Calculated properties

DFT-PBEsol run on orthorhombic Fe₂GeO₅ (Pnma, No. 62) finished: density = 4.48 g/cm³, E_hull (compound itself excluded from the hull) = 101 meV/atom
r2SCAN+rVV10 run on monoclinic Na₇Mg₈CdOF₂₃ (Pm, No. 6) finished: density = 3.48 g/cm³, E_hull (compound itself excluded from the hull) = 30 meV/atom, crystal binding energy relative to isolated atoms = 4.61 eV per atom
DFT (r2SCAN) run on hexagonal Ba₄C₂₆F₅ (P6̄, No. 174) finished: density = 3.79 g/cm³, E_hull (compound itself excluded from the hull) = 19 meV/atom, crystal binding energy relative to isolated atoms = 6.93 eV per atom, Fermi-level density of states = 0.23 per eV per atom
DFT (r2SCAN) run on Li2Al2TiSi3O12 (P21) finished: density = 3.03 g/cm³, E_hull (compound itself excluded from the hull) = 40 meV/atom, crystal binding energy relative to isolated atoms = 6.20 eV per atom
DFT (r2SCAN) run on rhombohedral Pd₇Sc₂Nb₁₂Mo₈Se₈S₃₂ (R3m, No. 160) finished: density = 5.62 g/cm³, E_hull (compound itself excluded from the hull) = 52 meV/atom, crystal binding energy relative to isolated atoms = 5.03 eV per atom, Fermi-level density of states = 0.28 per eV per atom
DFT-PBEsol run on cubic Ti₈Pt₈Si₇As (F4̄3m, No. 216) finished: density = 9.17 g/cm³, E_hull (compound itself excluded from the hull) = 113 meV/atom, Fermi-level density of states = 0.35 per eV per atom
DFT (r2SCAN) run on monoclinic Ga₃AlN₄ (Cm, No. 8) finished: density = 5.43 g/cm³, E_hull (compound itself excluded from the hull) = 5 meV/atom, crystal binding energy relative to isolated atoms = 4.78 eV per atom
DFT (r2SCAN) run on monoclinic Ba₁₆GdSc₁₅O₄₀ (Pm, No. 6) finished: density = 5.35 g/cm³, E_hull (compound itself excluded from the hull) = 25 meV/atom, crystal binding energy relative to isolated atoms = 6.34 eV per atom
DFT-PBEsol run on SrGe (P212121) finished: density = 4.82 g/cm³, E_hull (compound itself excluded from the hull) = 64 meV/atom
r2SCAN+U run on K3NaFeWO8 (P3m1) finished: density = 3.68 g/cm³, E_hull (compound itself excluded from the hull) = 60 meV/atom
r2SCAN+rVV10 run on orthorhombic Pd₃Te₂ (Cmcm, No. 63) finished: density = 9.77 g/cm³, E_hull (compound itself excluded from the hull) = 45 meV/atom, crystal binding energy relative to isolated atoms = 4.01 eV per atom, Fermi-level density of states = 0.53 per eV per atom [expt.: density 9.87 g/cm³ (Rh3Te2 type, X-ray density, X-ray diffraction)]
r2SCAN+rVV10 run on monoclinic Rh₂RuS₄ (C2/m, No. 12) finished: density = 6.53 g/cm³, E_hull (compound itself excluded from the hull) = 90 meV/atom, crystal binding energy relative to isolated atoms = 4.94 eV per atom, Fermi-level density of states = 0.50 per eV per atom
DFT (r2SCAN) run on orthorhombic Sr₃Ag₂As₃ (Cmcm, No. 63) finished: density = 5.41 g/cm³, crystal binding energy relative to isolated atoms = 3.43 eV per atom, Fermi-level density of states = 0.311 per eV per atom
r2SCAN+U run on orthorhombic V₂MoO₈ (Pmn2₁, No. 31) finished: density = 3.73 g/cm³, E_hull (compound itself excluded from the hull) = 54 meV/atom
r2SCAN+U+rVV10 run on triclinic Ti₅Sn₃F₃₀ (P1, No. 1) finished: density = 3.19 g/cm³
r2SCAN+rVV10 run on orthorhombic K₂V₂Mo₂SiO₁₂ (P2₁2₁2₁, No. 19) finished: density = 3.79 g/cm³, E_hull (compound itself excluded from the hull) = 61 meV/atom, crystal binding energy relative to isolated atoms = 5.78 eV per atom